DFT results

Crystal & Symmetry & System & Theory & Result \\
\hline
AlGa₂S₄ & No. 166 & - & r²SCAN+rVV10 & formation energy ΔEcp relative to the most competing phases 21 meV/atom \\
Al₂B₉Fe₉ & No. 63 & (010) surface plane & r²SCAN & electron work function 4.05 eV \\
Co₂Ga₃Mn & No. 164 & - & r²SCAN & formation energy from the elements -0.14 eV per atom \\
K₂Mg[B₆O₇(OH)₆]₂·4H₂O & No. 2 & - & HSE & calculated bandgap 7.47 eV \\
Ce₂Co₃FeSi₄Y₂ & No. 35 & - & r²SCAN & density 6.11 g/cm³; formation energy ΔEcp relative to the most competing phases 33 meV/atom; cohesive energy of the solid 5.10 eV per atom; electronic DOS g(EF) 0.83 per eV per atom \\
Br₂P₂S₃SeZn₈ & No. 81 & - & HSE & mean atomic volume 22.1 Å^3/atom \\
AlCrRe₅V₃ & No. 139 & (100) surface plane, spin-unpolarized & r²SCAN & electron work function 4.93 eV \\
Ge₈PPt₄ & No. 221 & - & r²SCAN & formation energy from the elements 0.00 eV per atom \\